{"compound": "Sr2CaPd3Sb4", "space_group": "P-4m2", "method": "r2SCAN", "lattice constant a [Å]": 4.639, "lattice constant c [Å]": 11.91}
{"compound": "Hf2N2Se", "space_group": "Immm", "method": "HSE06", "formation energy [eV/atom]": -1.75}